formula, symmetry, system, functional, remark, lattice thermal conductivity at 300 K (with only the defect's mass change) [W/(m K)]
3C-SiC, F-43m, "Se substitutional on C (Se_C), charge state +1, 1 unpaired electron, free-carrier scattering neglected, defect concentration 1 × 10²⁰ cm⁻³", HSE06 (partly with r2SCAN force constants) + T-matrix and Boltzmann transport, the same calculation in r2SCAN missed its lab check on dopants that give free carriers; leaves out scattering by the defect's spin or reorientation; may not be converged in the phonon mesh, 236